formula, symmetry, system, method, remark, substitution energy [eV]
cubic PtAg3, Pm-3m, "Li atom occupying an Ag lattice site (Li_{Ag}), 1-in-24 replacement", PET-OMAD-S (machine-learned potential), -, -0.80
monoclinic CoPt4Ni3Si8, Pm, "Fe atom occupying a Pt lattice site (Fe_{Pt}) (site 1 of 4), 1-in-8 replacement", rev-vdW-DF2, doubtful: it includes the strain energy of another functional's geometry, 0.41
tetragonal CZTS (Cu2ZnSnS4), P-42c, "Ge atom occupying a Sn lattice site (Ge_{Sn}), 1-in-4 replacement", hybrid DFT (HSE06), -, 0.09
orthorhombic Ba2Ga3Sn, Pmm2, "Zn atom occupying a Sn lattice site (Zn_{Sn}), 1-in-4 replacement", PET-MAD-S 1.6 (machine-learned potential), -, 0.98
orthorhombic lead tetraborate (PbB4O7), Pmn21, "Ga atom occupying a Pb lattice site (Ga_{Pb}), 1-in-4 replacement", r2SCAN+rVV10, -, 1.71
Pd13B2, P-1, "Cd substituting for Pd (site 6 of 7), 1 in 26", DFT (PBEsol), -, -0.47
Heusler CeAg2In, -, "Pb atom occupying an In lattice site (Pb_{In}), 1-in-8 replacement", DFT (PBEsol), -, 0.16
wurtzite InAs, P63mc, "Cu substituting for In, 1 in 18", optB88-vdW, doubtful: it includes the strain energy of another functional's geometry, 1.46
benitoite-type BaSi4O9, -, "Re atom occupying a Si lattice site (Re_{Si}) (4-fold site), 1-in-8 replacement", DFT (r2SCAN), -, 6.83
monoclinic Ta6NbN7, Pm, "W atom occupying a Ta lattice site (W_{Ta}) (site 2 of 3), 1-in-12 replacement", DFT (r2SCAN), -, 1.94
rhombohedral Cu7In6, R-3m, "Hg atom occupying an In lattice site (Hg_{In}) (16-fold site), 1-in-24 replacement", PET-OMAD-S (machine-learned potential), -, 0.02
triclinic AgInZrTe3, P-1, "As atom occupying a Te lattice site (As_{Te}) (3-fold site), 1-in-18 replacement", r2SCAN-L, doubtful: it includes the strain energy of another functional's geometry, 0.62
orthorhombic Ga2AlN2As, Imm2, "Mg atom occupying an Al lattice site (Mg_{Al}), 1-in-5 replacement", mBEEF, doubtful: it includes the strain energy of another functional's geometry, -0.08
monoclinic YNi4Zn8, C2/m, "Co atom occupying a Ni lattice site (Co_{Ni}), 1-in-8 replacement", DFT-LDA, doubtful: it includes the strain energy of another functional's geometry, 0.44
LaPtAs, P63/mmc, "Ag substituting for Pt, 1 in 8", r2SCAN+D3(BJ), -, 1.62
monoclinic NaGeSbO5, C2/c, "N atom occupying an O lattice site (N_{O}) (site 2 of 3), 1-in-20 replacement", DFT (r2SCAN), -, 4.81
orthorhombic Hg3ZnS2Se2, Cmm2, "Bi atom occupying a Zn lattice site (Bi_{Zn}), 1-in-4 replacement", AM05, doubtful: it includes the strain energy of another functional's geometry, 1.72
monoclinic BeSb2, C2/c, "Te atom occupying a Sb lattice site (Te_{Sb}) (site 2 of 5), 1-in-32 replacement", hybrid DFT (HSE06), -, 0.38
Sn2WMo2S10, P1, "In substituting for Sn, 1 in 4", DFT-LDA, doubtful: it includes the strain energy of another functional's geometry, 0.20
orthorhombic LaNi4Si, Cmmm, "Hf atom occupying a La lattice site (Hf_{La}), 1-in-6 replacement", hybrid DFT (HSE06), -, 0.19
tetragonal V8Rh, I4/mmm, "Fe atom occupying a vanadium lattice site (Fe_{V}) (next to 8 V), 1-in-24 replacement", DFT (PBEsol), -, -0.57
monoclinic In2Ga2AsSb3, Pm, "P atom occupying a Sb lattice site (P_{Sb}) (site 3 of 3), 1-in-12 replacement", DFT (r2SCAN), -, -0.34
Hg2ZnSTe2, Cm, "Se substituting for Te (site 2 of 4), 1 in 12", hybrid DFT (HSE06), doubtful: it includes the strain energy of another functional's geometry, -0.34
WC-type niobium nitride, P-6m2, "As atom occupying a Nb lattice site (As_{Nb}), 1-in-18 replacement", rev-vdW-DF2, doubtful: it includes the strain energy of another functional's geometry, 4.90
orthorhombic Cu2CdSiS4, Pmn21, "Br atom occupying a S lattice site (Br_{S}) (site 2 of 3), 1-in-16 replacement", DFT (r2SCAN), -, 1.91
cubic Ru3Sn7, Im-3m, "Os atom occupying a Ru lattice site (Os_{Ru}), 1-in-12 replacement", r2SCAN+rVV10, -, 0.76
hexagonal Nb3S4, P63/m, "Ta atom occupying a Nb lattice site (Ta_{Nb}), 1-in-12 replacement", r2SCAN+SOC, doubtful: it includes the strain energy of another functional's geometry, 0.36
TiSn2S2Se4, Cm, "I substituting for Se (site 1 of 4), 1 in 12", HSE06+D3(BJ), doubtful: it includes the strain energy of another functional's geometry, -0.25
tetragonal Sc2IrAg, P4/mmm, "Ru atom occupying an Ir lattice site (Ru_{Ir}), 1-in-8 replacement", DFT (r2SCAN), -, 0.89
double perovskite MgLa2HfO6, -, "S atom occupying an O lattice site (S_{O}) (site 1 of 3), 1-in-24 replacement", optB86b-vdW, doubtful: it includes the strain energy of another functional's geometry, 4.12
MgZnO2, Pm, "N substituting for O (site 2 of 6), 1 in 16", DFT-LDA, doubtful: it includes the strain energy of another functional's geometry, 5.57
cubic CrRh3, Pm-3m, "Ga atom occupying a Rh lattice site (Ga_{Rh}), 1-in-24 replacement", DFT (PBEsol), -, -0.64